DFT results

AuSiTe [Pnma]; HSE; calculated band gap in the presence of spin-orbit coupling: 0.00 eV
SrRhAl9 [P63/mmc]; r²SCAN; Rh 4d electron count per atom (filled states): 8.5; occupied Rh 4d band centre relative to EF: -3.78 eV; Al 3p electron count per atom (filled states): 2.2; occupied Al 3p band centre relative to EF: -3.68 eV